Computed values

crystal	space group	case	functional	surface energy [J/m²]
rhombohedral FeF3	R-3c	(11-23) surface	r²SCAN+U	0.8
Li₂SrCaCu₂Si₂S₈	P1, triclinic	(1-10)-oriented surface	r2SCAN meta-GGA	0.4
Rb₂In₂Sb₂I	I4/mmm, tetragonal	(106)-oriented surface	GGA-PBEsol	0.2
Mg3Pd6Sn	P4/mmm	(100) surface	GGA-PBEsol	1.4